r2SCAN+D3(BJ) gives Ga2Te4S (C2/m) (remark: doubtful: the cell and its end members may not have kept one structure) an energy of mixing from Ga2Te5 and Ga2S5 in the C2/m structure of 120.2 meV/atom.